First-principles data

YbCuAl2 (C2/m), Hf substituting for Yb (20-fold site), 1 in 9 by r2SCAN (remark: doubtful: two programs disagree under PBEsol) → density of states within about 0.4 eV of the Fermi energy 2.227 states/eV per atom
MgGa₅ (R32) by r2SCAN (remark: doubtful) → density of states within about 0.4 eV of the Fermi energy 0.329 states/eV per atom
W₂N (P6₃/mmc), neutral interstitial xenon, calculated in a cell of 24 atoms by r2SCAN → density of states within about 0.4 eV of the Fermi energy 0.364 states/eV per atom
WFe₄Zn (F4̄3m), neutral iron-on-zinc antisite, calculated in a cell of 24 atoms by BLYP → density of states within about 0.4 eV of the Fermi energy 0.985 states/eV per atom, spin polarization around the Fermi energy -15.31 %, total spin moment per cell 26.38 μ_B, largest local magnetic moment (spin contribution) 2.468 μ_B
Ti2Sn3Se10 (C2/m) by HSE06+D3(BJ) → density of states within about 0.4 eV of the Fermi energy 0.208 states/eV per atom
Ta₂Mo₄BC₃ (Amm2) by rSCAN → density of states within about 0.4 eV of the Fermi energy 0.515 states/eV per atom
Ba₃Mn₂CoO₉ (R3m), neutral vacancy on the barium sublattice (site 2 of 3), calculated in a cell of 30 atoms by vdW-DF-C09 → density of states within about 0.4 eV of the Fermi energy 0.534 states/eV per atom, largest local magnetic moment (spin contribution) 2.289 μ_B
Sc₃AlO (Pm3̄m) by HSE06 → density of states within about 0.4 eV of the Fermi energy 0.553 states/eV per atom
A-site-ordered perovskite CaPd₃V₄O₁₂, substitutional gallium impurity at the vanadium site, sublattice concentration 1/8 by HSE06 → density of states within about 0.4 eV of the Fermi energy 0.049 states/eV per atom, spin polarization around the Fermi energy 46.55 %, total spin moment per cell 6 μ_B, largest local magnetic moment (spin contribution) 0.869 μ_B
Ta2W3S5Se5 (Cm), neutral W interstitial, 30-atom cell by r2SCAN+D3(BJ)-ATM → density of states within about 0.4 eV of the Fermi energy 0.250 states/eV per atom
V5S8 (C2/m), Co substituting for V (site 1 of 3), 1 in 10 by PBEsol (remark: doubtful: the moment doesn't fit the electron count, so bands are partly filled on this k-mesh) → density of states within about 0.4 eV of the Fermi energy 0.699 states/eV per atom, spin polarization around the Fermi energy 11.60 %, total spin moment per cell 2.449 μ_B, largest local magnetic moment (spin contribution) 1.291 μ_B
Mg₃Y₃IrAgCu (P3), neutral magnesium-on-yttrium antisite, calculated in a cell of 27 atoms by AM05 → density of states within about 0.4 eV of the Fermi energy 0.701 states/eV per atom
HfW₃Mo₄N₈ (Pm) by SCAN → density of states within about 0.4 eV of the Fermi energy 0.351 states/eV per atom
Ta₅Ru₃ (P4/mmm) by BEEF-vdW → density of states within about 0.4 eV of the Fermi energy 1.021 states/eV per atom
SrY₂Al₉ (R3̄m), substitutional zirconium impurity at the strontium site, sublattice concentration 1/4 by PBEsol → density of states within about 0.4 eV of the Fermi energy 0.473 states/eV per atom
HfZrIr₄Zn₂ (P4/mmm), neutral vacancy on the zirconium sublattice, calculated in a cell of 32 atoms by r2SCAN → density of states within about 0.4 eV of the Fermi energy 0.305 states/eV per atom